DFT results

formula	symmetry	case	experiment	method	remark	result
titania-II	-	aluminum-for-titanium substitution	-	r²SCAN with HSE06 band edges	-	d$_{FC}$ (electron capture, initial charge state 0) 1.06 eV
Ba8IrPtAu2	P2/m	-	-	DFT (r2SCAN)	-	EFG tensor eigenvalue V$_{zz}$ for Ir -5.87 ×10²¹ V/m²; iridium electric field gradient (EFG) asymmetry parameter 0.05; absolute value of eQV_zz/h at the iridium nucleus 116 MHz; highest Ir NQR frequency 57.9 MHz; EFG tensor eigenvalue V$_{zz}$ for Pt -9.09 ×10²¹ V/m²; platinum electric field gradient (EFG) asymmetry parameter 0.33
Mg2BrCl3	R-3m	interstitial Br	-	r²SCAN+rVV10 with HSE06 band edges	-	(0/−1) defect level above the top of the valence band 2.63 eV
orthorhombic AuPd$_2$Zr	No. 59	-	-	DFT (r2SCAN)	-	palladium electric field gradient (EFG) asymmetry parameter 0.39
tetragonal BiCsMn	No. 129	-	-	r²SCAN with spin–orbit coupling	-	m$_L$(Mn) with spins along the c direction 0.077 μB
orthorhombic AuFe$_2$Pd$_8$	No. 71	-	-	DFT (r2SCAN)	-	EFG tensor eigenvalue V$_{zz}$ for Au -1.31 ×10²¹ V/m²; gold electric field gradient (EFG) asymmetry parameter 0.98; absolute value of eQV_zz/h at the gold nucleus 17.3 MHz; highest Au NQR frequency 9.94 MHz
hexagonal elpasolite Cs$_2$F$_6$GaNa	-	p-type conduction	-	HSE06 with spin–orbit coupling	The holes are so heavy that they may hop rather than move in bands, which the calculation assumes	S at carrier concentration 1e+18 cm⁻³ and T = 300 K 796 uV/K; S at carrier concentration 1e+19 cm⁻³ and T = 300 K 598 uV/K; S at carrier concentration 1e+20 cm⁻³ and T = 300 K 400 uV/K; S at carrier concentration 1e+21 cm⁻³ and T = 300 K 202 uV/K
tetragonal LaSb$_2$Y$_2$	No. 127	-	-	r²SCAN+rVV10	-	La 5d partial density of states at the Fermi level per eV per La atom 0.65; La 4f partial density of states at the Fermi level per eV per La atom 0.049; Y 4d partial density of states at the Fermi level per eV per Y atom 0.49; Sb 5s partial density of states at the Fermi level per eV per Sb atom 0.003; Sb 5p partial density of states at the Fermi level per eV per Sb atom 0.050
monoclinic FHfKS$_2$	No. 11	niobium-for-hafnium substitution	-	r²SCAN with HSE06 band edges	-	(+1/0) defect level above the top of the valence band 1.65 eV; (+1/0) defect level below the bottom of the conduction band 1.10 eV
Ti$_{0.7}$Y$_{0.3}$O$_{1.85}$ on a 4H-SiC substrate	-	-	-	r²SCAN with hybrid band edges	a learned potential made the glass; this method failed a lab check: barrier for electrons	band offset CBM(Ti$_{0.7}$Y$_{0.3}$O$_{1.85}$) − CBM(4H-SiC) -0.333 eV
HgCdTe2	P3m1	Mn on Cd's site, in the growth that favours it most	-	r²SCAN+rVV10 with HSE06 band edges	-	formation energy in the 0 charge state with the Fermi level at the valence band maximum 0.08 eV
cubic Co$_6$La$_{12}$Zn	No. 204	-	-	DFT (r2SCAN)	-	⟨μ$_{spin}$(Co)⟩ including induced moments 0.70 μB
cubic GeMn$_3$	No. 223	-	GeMn3 (D0_22, I4/mmm): magnetic anisotropy constant = 0.91 MJ/m³ (298 K)	r²SCAN with spin–orbit coupling	-	magnetocrystalline anisotropy K -0.95 MJ/m³; magnetic anisotropy energy (MAE) -0.11 meV per magnetic atom
Sr2ZrO4	Pbam	interstitial Sr, in the growth that favours it most	-	r²SCAN with HSE06 band edges	further charges may be stable	formation energy (E$_F$ = E$_g$/2) 0.68 eV
Zn3Mn9O16	P-4m2	-	-	DFT (r2SCAN)	-	Weiss temperature θ$_W$ -318 K
monoclinic BaCa$_2$F$_7$	No. 12	-	-	r²SCAN shifted to the HSE06 gap	-	refractive index at 589 nm 0.99